Computed values

According to r²SCAN+rVV10, the reaction SiH3CH3(g) → SiH3* + CH3* (dissociative adsorption; SiH3 goes to the Sn atom and CH3 to the Ge atom) at neighbouring atoms of two dimers in one row (bare Ge and bare Sn) on 2×1-reconstructed Ge(001), otherwise H-terminated (2.56 nm² surface cell) has a TS distance between the Si and Sn atoms that become bonded of 2.93 Å, a TS distance between the C and Ge atoms that become bonded of 2.27 Å, a R(Si-C) in the transition-state geometry, bond broken of 2.13 Å and a lower bound on ν_imag at the transition state of 318 cm-1.